formula & symmetry & system & functional & remark & result \\
\hline
BaCaTi$_2$O$_6$ & #123 & ε$_{biax}$ = +2.4% in the (110) plane & rigid-ion Morse (force field) & - & ΔE vs. the undeformed cell 14.46 meV/atom; avg. in-plane stress (+ = tension) 7.686 GPa \\
cubic CsCdCl$_3$ & #221 & +3% biaxial (001) strain at constant perpendicular cell length & PBEsol & - & ΔE vs. the undeformed cell 11.77 meV/atom; avg. in-plane stress (+ = tension) 2.103 GPa \\
hexagonal La2O3 & P-3m1 & -1% biaxial strain in the (0001) plane & PBEsol & - & ΔE vs. the undeformed cell 2.525 meV/atom; avg. in-plane stress (+ = tension) -2.456 GPa \\
Ba$_3$HfTi$_2$O$_9$ & #123 & uniaxial [001] strain of +2% & MACE-MPA-0 (machine-learned potential) & - & ΔE vs. the undeformed cell 3.786 meV/atom; tension-positive uniaxial stress 4.309 GPa \\
Au$_4$InBi & #146 & -4.5% biaxial (0001) strain at constant perpendicular cell length & PBEsol & doubtful & ΔE vs. the undeformed cell 75.22 meV/atom \\
HfZrSi$_2$O$_8$ & #119 & +3% biaxial (001) strain at constant perpendicular cell length & MACE-MPA-0 (machine-learned potential) & - & ΔE vs. the undeformed cell 23.55 meV/atom; avg. in-plane stress (+ = tension) 10.17 GPa \\
W$_3$MoO$_{12}$ & #123 & ε$_{biax}$ = +2.4% in the (110) plane & SevenNet-0 (machine-learned potential) & - & ΔE vs. the undeformed cell 19.30 meV/atom; avg. in-plane stress (+ = tension) 8.709 GPa \\
InGaS$_3$ & #12 & +1% biaxial (001) strain at constant perpendicular cell length & PBEsol & - & ΔE vs. the undeformed cell 1.766 meV/atom; avg. in-plane stress (+ = tension) 1.523 GPa \\